[LDA on r2SCAN+rVV10 geometries] isolated slab with 6 metal-atom layers built from bulk ferroelectric Pca21 Hf0.5Zr0.5O2 in the (001) orientation, polar axis c, Hf and Zr in alternate planes, with 1 × (3 O replaced by 2 N) on each face per 26 Å² cell, faces named by its polarization as cut (remark: not checked against measurements; the film left that phase as it relaxed, and what it became depends on the search): vacuum level at the polarization's positive face minus that at its negative face = 1.36 eV
[PBEsol on r2SCAN+rVV10 geometries] isolated slab with 6 metal-atom layers built from bulk ferroelectric Pca21 ZrO2 in the (101) orientation, c as the polar axis, 1×2 slab, 1 O²⁻ removed from the negative side and placed on the positive side in each 74 Å² cell (remark: not checked against measurements): vacuum level at the polarization's positive face minus that at its negative face = 0.23 eV